Calculated properties

When ordered Sr0.5Ca0.5S (Pmmn) is calculated with r²SCAN, the magnetization M is 0.00 Bohr magnetons per atom. When Ga2ScN3 (Cmc21) is calculated with r²SCAN, the D_calc is 5.10 g/cc, the energy above the convex hull of competing phases is 131 meV atom⁻¹ and the cohesive energy per atom is 5.04 eV/atom. We ran r²SCANh on Al6MgP4Te4 (F-43m) and found that its cell volume per atom is 25.4 Å^3/atom. When VAlO3 (R32) is calculated with HSE, the maximum local moment m_max is 1.50 μB, the net magnetization is 0.00 T and the lowest energy among non-FM spin configurations, referenced to FM is -4 meV per magnetic atom. When TmWO3(PO4) (R-3m) is calculated with r²SCAN+rVV10 (remark: 4f moments left out), the magnetization M is 0.00 Bohr magnetons per atom. When WZn2O4 (P4122) is calculated with r²SCAN+U, the stabilization energy of the most stable spin configuration found, collinear or not, relative to the trial's own configuration is 0.0 meV per magnetic atom, the noncollinear stabilization energy with the crystal structure held fixed is 0.0 meV per magnetic atom, the energy gain of noncollinear order over the lowest collinear state is 0.0 meV per magnetic atom, the energy gain of noncoplanar order over the lowest coplanar or collinear state is 0.0 meV per magnetic atom, the E_FM − E_min (minimum over collinear and non-collinear orders) is 106 meV per magnetic atom and the magnetisation with non-collinear order allowed is 0.00 T. We ran HSE on TlInSiF6 (Fm-3m) and found that its computed energy gap is 4.78 eV. We ran r²SCAN+rVV10 on IrAl2KO6 (P312) and found that its computed energy gap is 0.00 eV.